Calculated properties

Compound	Space group	Case	Method	Remark	Result	experiment
triclinic ordered P2Se2.75S0.25	P1	-	r2SCAN+D3(BJ)	-	volume per atom 24.9 Å³ per atom	-
rhombohedral Co3NiGe3Si	R3	-1.6% biaxial strain in the (10-10) plane	r²SCAN	-	cell parameter along the c axis 7.732 Å; mass density 8.663 g/cm³; average nearest-neighbor distance ⟨d_NN⟩ 2.333 Å; shortest Ge–X distance (X in the first shell) 2.344 Å; longest Ge bond length in the first coordination shell 2.881 Å; lattice strain perpendicular to the (10-10) planes 1.350 %	-
tetragonal intermetallic Sr6AgIn	I4/mmm	-	MACE-MPA-0 (machine-learned potential)	-	lowest zone-centre optic mode frequency (negative when imaginary) 26.88 cm^-1	-
ilmenite-type ZnTiO3	R-3	+2% biaxial strain in the (0001) plane	PBEsol	doubtful	hole effective mass m_h* harmonically averaged over directions 1.519 mₑ	-
triclinic SnZn2Ag4SiO8	P1	-	AM05	doubtful: it includes the strain energy of another functional's geometry	ΔH_f -1.14 eV/atom	-
tetragonal intermetallic ScRuZn5	P4/mmm	-	r²SCAN	-	volume per atom 16.6 Å³ per atom	-
SeO2	I41/amd	-	rev-vdW-DF2	-	mass density 4.646 g/cm³; average nearest-neighbor distance ⟨d_NN⟩ 2.053 Å; lattice constant a 4.035 Å; cell parameter along the c axis 9.744 Å; shortest Se nearest-neighbor distance 2.053 Å	SeO2 (selenolite, tetragonal, P42/mbc): density 4.161 g/cm³ (299 K, X-ray diffraction)
orthorhombic intermetallic Ag5Al4	Immm	+1.2% biaxial strain in the (010) plane	rMS-RPBEl	-	density of states N(E) averaged over approximately E_F ± 0.2 eV 0.350 states/eV per atom	-
hexagonal Ru7Ge3Si	P-6m2	-	PBEsol	-	ΔH_f -0.02 eV/atom	-
monoclinic intermetallic V5Pd	C2/m	-	r²SCAN	-	volume per atom 13.4 Å³ per atom	-
rhombohedral intermetallic Pd6Ga	R-3	-	PBEsol	-	calculated energy band gap 0.00 eV	-
trigonal Al3In3P4As2	P3m1	-	MS0	-	ΔH_f -0.46 eV/atom	-
MoCo3Si5	I-4m2	-	PET-OMat-S (machine-learned potential)	-	volume per atom 13.4 Å³ per atom	-
monoclinic C2H6Hg	P21/c	at 1.5 GPa	r2SCAN+D3(BJ)	-	calculated energy band gap 4.26 eV	-
ScB12	Fm-3m	-	PBEsol+D3(BJ)-ATM	-	density of states N(E) averaged over approximately E_F ± 0.4 eV 0.079 states/eV per atom	-
RbAsS3	Immm	-	PET-MAD-S 1.6 (machine-learned potential)	-	shear modulus (VRH average) 5.45 GPa; aggregate Young's modulus Y (VRH) 14.14 GPa; VRH Poisson's ratio 0.296; isotropic aggregate V_P 2.547 km s⁻¹; polycrystalline shear wave velocity 1.370 km s⁻¹; Debye temperature from elastic constants 147.7 K	-
tetragonal GaIn2BAs4	I-42m	-	MS1	-	ΔH_f -0.10 eV/atom	-
triclinic C18H16N2O4	P-1	-1% biaxial strain in the (100) plane	rVV10	doubtful	hole effective mass m_h* harmonically averaged over directions 4.537 mₑ	-
hexagonal intermetallic Sc2Co3Al	P63/mmc	-	HSE06	-	VRH Poisson's ratio 0.322; isotropic aggregate V_P 6.124 km s⁻¹; polycrystalline shear wave velocity 3.141 km s⁻¹; Debye temperature from elastic constants 436.6 K	-
L12 SnNi3	-	+2.4% uniaxial strain along [001]	r²SCAN	-	mass density 9.655 g/cm³; average nearest-neighbor distance ⟨d_NN⟩ 2.590 Å; shortest Sn–X distance (X in the first shell) 2.590 Å; longest Sn bond length in the first coordination shell 2.632 Å; average transverse strain -0.793 %	-
tetragonal strontium palladium hydride Sr2PdH4	I4/mmm	-	evGW0@r2SCAN	-	calculated smallest valence-to-conduction band gap at the same k-point 1.730 eV	-
Pd4Te3SeCl8	Cm	-	rev-vdW-DF2	-	volume per atom 23.2 Å³ per atom	-
Ba5BiPO2	Cm	-	LDA	doubtful: it includes the strain energy of another functional's geometry	ΔH_f -1.75 eV/atom	-
rhombohedral calcium lanthanum rhodium oxide CaLa2RhO6	R-3	-	r²SCAN	-	lattice constant a 5.895 Å; cell parameter along the c axis 13.57 Å; mass density 6.302 g/cm³; average nearest-neighbor distance ⟨d_NN⟩ 2.099 Å; shortest Rh–X distance (X in the first shell) 1.996 Å; longest Rh bond length in the first coordination shell 1.996 Å	-